First-principles data

orthorhombic Cu3NbTe2Se2 in Cmm2, no. 35, (110) facet; the study of adsorption in HSE06+D4 (starting from r2SCAN+rVV10's structures); E_ads(C) from HSE06+D4 4.89 eV
cubic ordered In0.75Al0.25P in P-43m, no. 215, Cu replacing Al; r2SCAN, against HSE06's band edges; defect donor level below the conduction band edge 1.89 eV; depth of the defect's deepest level from the nearer band edge 0.97 eV